Simulation summary

Calculations on a surface Mo atom (bonded to O and 10 Mo, and to Cl of the adsorbate; 1.0 Å below the adsorbate-free surface's top heavy atom; one of 2 alike) beside intact adsorbed HfCp2Cl2 on Mo(110), with half a layer of O in threefold hollows (2×1) (coverage 0.89 per nm²) with r²SCAN ΔSCF on r²SCAN+rVV10 geometries (remark: its lab check passed, but had no case like this) yield a Mo 3d5/2 core-level binding energy relative to EF (calibrated against one experimental peak) of 228.09 eV, a Mo 3d5/2 binding energy shift relative to the substrate peak of 0.19 eV, an initial-state Mo 3d5/2 chemical shift referenced to the substrate signal of 0.36 eV and a Mo 3d5/2 final-state shift vs. the substrate line of -0.17 eV.
With PBEsol ΔSCF on r²SCAN+rVV10 geometries, we obtain for a Mo atom (bonded to 5 Cl, and to N and 2 Ta of the surface) of intact adsorbed MoCl5 on bare cubic TaN(100), distorted (coverage 0.65 per nm²) (remark: its lab check passed, but had no case like this; the thin slab distorts; the surface is metastable, as it has a lower form; may be in another magnetic state; the slab is probably too thin, so it may be 0.4 eV off; its calibration, in a metal, may not carry over; less sure for a transition metal in a compound) a Mo 3d5/2 core-level binding energy relative to EF (calibrated against one experimental peak) of 228.32 eV.